First-principles data

Within HSE06, polar orthorhombic ZrO<sub>2</sub> (space group Pca2_1) with 6.25% of the cations replaced by Y and 3.12% of the anions replaced by H (stress-free, one quasi-random Zr30Y2O62H2 cell, single domain, axis 1 the long one and 3 along the polarization as counted from fluorite) (remark: not checked against measurements) is found to have a C<sub>44</sub> of 86 GPa, a C<sub>55</sub> of 76 GPa and a C<sub>66</sub> of 113 GPa.

One impact of a neutral 75 eV Ar atom on fluorinated monoclinic HfO<sub>2</sub>(-111) surface with 18.3 F atoms per nm² (incident along the normal, aimed at a point 0.1 Å from the highest Hf atom, on a line that passes 0.54 Å from F 1.8 Å above the top and 0.10 Å from Hf at the top, slab at 0 K, depths below the host's highest atom, negative above it) was studied in r²SCAN molecular dynamics (remark: one trajectory, not a mean), where its kinetic energy (KE) of the bombarding particle after 20.7 fs equals 24.91 eV, its kinetic energy (KE) of the bombarding particle after 27.9 fs equals 13.32 eV, its kinetic energy (KE) of the bombarding particle after 50.5 fs equals 16.76 eV, its kinetic energy (KE) of the bombarding particle after 70.8 fs equals 17.06 eV, its kinetic energy (KE) of the bombarding particle after 92.3 fs equals 17.05 eV and its kinetic energy (KE) of the bombarding particle after 113.7 fs equals 17.10 eV.

The chlorine interstitial in CuAl [No. 12] (having pushed one Cu off its site, cell with β = 125°) was studied in RPBE (remark: not checked against measurements; a lower pair with a displaced host atom isn't counted), where its relative formation energy of Cl (most stable site = 0) under extreme Cu-rich conditions, at which a native defect forms at no energy cost equals 0.40 eV, its relative formation energy of Cl (most stable site = 0) under extreme Al-rich conditions, at which a native defect forms at no energy cost equals 0.65 eV and its ΔE<sub>f</sub> relative to the most stable Cl site (midpoint chemical potentials) equals 0.45 eV.

Within PBEsol on rescaled r²SCAN geometries, N at a vacancy trap on the W sublattice of tungsten carbide (WC) [No. 187] (N next to 5 W and 1 C, host C displaced off the lattice sites, including the vacancy's formation, N taken from NH3 with release of H2, removed W referred to the pure element) (remark: not checked against measurements) is found to have a solution energy without ZPE correction of 7.06 eV and a solution energy with zero-point vibrational energy (ZPVE) evaluated at the r2SCAN level of 6.66 eV.